Compound & Symmetry & Functional & Bulk modulus B [GPa] \\
\hline
CsFe$_2$PSb & Cmcm, #63 & PET-OMat-S (machine-learned potential) & 34 \\